Simulation summary

Crystal; System; Theory; Remark; Equilibrium charge state for EF = E_VBM of 4H-SiC [e]; q(EF = EC), 4H-SiC [e]
O vacancy with added H near the interface of SiO2 on 4H-SiC(11-20); 0.6 Å into the amorphous SiO2 from interface 1; r2SCAN meta-GGA; "one site in one model; shallow levels aren't counted; the passivant doesn't stay bonded at the defect"; 1; -1